First-principles data

Nb2C (P-3m1), +2.25% biaxial strain in the (10-10) plane | TM | atomic volume 14 Å³ per atom